Calculated properties

(0001) ZnAg3 surface in P63/mmc, no. 194, thickness t = 6.9 Å by LDA (remark: doubtful) → density of states within about 0.2 eV of the Fermi energy 0.292 states/eV per atom
MgCdCl4 in C2/m, sheet, 1 layer by HSE06 → conduction band minimum below the vacuum level 3.17 eV
(001) rock-salt TiC surface in Fm-3m, no. 225, thickness t = 8.6 Å by PW91 (remark: doubtful: it includes the strain energy of another functional's geometry) → specific surface energy 1.62 J/m2; vs measured: TiC (Fm-3m): mean surface energy 1.19 J/m² (polycrystal)
(111) Cs2GeI6 surface in Fm-3m, no. 225, thickness t = 6.5 Å by PBEsol → mean NN distance 3.018 Å, separation of the film's two opposite outermost atomic planes 3.181 Å, shortest interatomic distance d_min 2.779 Å